Computed values

Task: estimate the transition-state theory on r2SCAN+rVV10 result for (1,3-cyclohexadiene)(p-cymene)ruthenium adsorbed on a full inhibitor layer of bis(dimethylamino)dimethylsilane (bound by SiMe2(NMe2)2 → SiC4H12N* + C2H6N*; 1.1 per nm²) on clean (100) surface of TiN (1.78 nm² of surface per supercell) (remark: not checked against measurements; with estimated vibrations).
Answer: molecular desorption activation energy from the local Arrhenius slope at 250 °C 0.73 eV, log₁₀ of the Arrhenius prefactor for desorption of the intact molecule, in s⁻¹, at 250 °C 18.9, log10 of the first-order rate constant for molecular desorption in s⁻¹ at 150 °C 10.2, log10 of the first-order rate constant for molecular desorption in s⁻¹ at 250 °C 11.9 and log10 of the first-order rate constant for molecular desorption in s⁻¹ at 350 °C 13.0

Task: estimate the transition-state theory on r2SCAN+rVV10 result for (1-ethyl-1,4-cyclohexadiene)(ethylbenzene)ruthenium adsorbed on a full inhibitor layer of 3-hexyne (bound by hexyne → C6H9* + ½ H2; 2.7 per nm²), less one molecule per cell, on clean copper (111) surface (1.48 nm² of surface per supercell) (remark: not checked against measurements; with estimated vibrations).
Answer: molecular desorption activation energy from the local Arrhenius slope at 250 °C 0.98 eV, log₁₀ of the Arrhenius prefactor for desorption of the intact molecule, in s⁻¹, at 250 °C 19.1, log10 of the first-order rate constant for molecular desorption in s⁻¹ at 150 °C 7.4, log10 of the first-order rate constant for molecular desorption in s⁻¹ at 250 °C 9.6 and log10 of the first-order rate constant for molecular desorption in s⁻¹ at 350 °C 11.1

Task: estimate the r2SCAN+rVV10 result for the reaction MoOCl4 → MoCl4* + O* on bare Ru(10-10) (0.92 nm² cell) (remark: r2SCAN+rVV10's magnetism here may be an artefact).
Answer: Mo–O separation at the saddle point for the bond that breaks 2.44 angstrom and TS imaginary frequency (lower bound) 173 1/cm

Q: What does rev-vdW-DF2//r2SCAN+rVV10 give for the reaction O-H* + ZnEt2 → O-ZnEt* + C2H6 (ZnEt2 = diethylzinc) on amorphous HfO2 with 6.7 OH per nm² (1.19 nm² cell) (remark: r2SCAN+rVV10 missed its lab check on barriers; one patch of a glass that a learned potential made)?
A: The activation energy from the adsorbed state is 0.57 eV and the transition-state energy relative to the separated reactants is -0.18 eV.

Task: estimate the transition-state theory on rev-vdW-DF2//r2SCAN+rVV10 result for tetrakis(dimethylamido)hafnium adsorbed on a full inhibitor layer of (dimethylamino)dimethyl(3,3,3-trifluoropropyl)silane (bound by SiMe2(C2H4CF3)(NMe2) → SiC6H13NF3* + CH3*; 1.3 per nm²) on bare W(110) (1.48 nm² cell) (remark: not checked against measurements; the inhibitors move aside, over an unknown barrier; with estimated vibrations).
Answer: molecular desorption activation energy from the local Arrhenius slope at 250 °C 0.85 eV, log10 of the first-order rate constant for molecular desorption in s⁻¹ at 150 °C 9.0, log10 of the first-order rate constant for molecular desorption in s⁻¹ at 250 °C 10.9 and log10 of the first-order rate constant for molecular desorption in s⁻¹ at 350 °C 12.2

Q: What does transition-state theory on HSE06-D3(BJ)//r2SCAN+rVV10 give for the reaction N-H* + RuCp2 → N-Ru(C5H5)* + CpH (RuCp2 = bis(cyclopentadienyl)ruthenium) on α-cristobalite SiO2(101) with 4.9 NH2 per nm² (1.63 nm² cell, gas at 10 Pa) (remark: not checked against measurements; the slab has a lower form; the surface is metastable, as it has a lower form)?
A: The E<sub>a</sub>,des of the gaseous product at 250 °C (Arrhenius) is 0.94 eV and the 250 °C desorption rate constant of the gaseous product, as log10(k/s⁻¹) is 9.3.